- amorphous SiO2 with 4.1 OH/nm², trimethoxy(propyl)silane adsorbed, 1.45 nm² cell, gas at 10 Pa: transition-state theory on rev-vdW-DF2//r2SCAN+rVV10 (remark: not checked against measurements; one patch of a glass that a learned potential made; the slab has a lower form) log10(equilibrium coverage) of the molecularly adsorbed species at 250 °C, as a fraction of sites and with reactions neglected -4.2